Computed values

compound	system	method	remark	energy of the -1/-2 transition level relative to the valence-band edge of In0.5Ga0.5As [eV]
As dangling bond (backed by one As, one Ga and one In) with S in place of the As near the interface of Al2O3 on As-terminated In0.5Ga0.5As(001)	0.9 Å into the In0.5Ga0.5As from interface 1, the upper As-terminated (001) face of In0.5Ga0.5As against Al2O3	HISS	one site in one model; a metastable level in HSE06; includes a wider rearrangement of the stack; the same calculation in HSE06 missed its lab check	0.18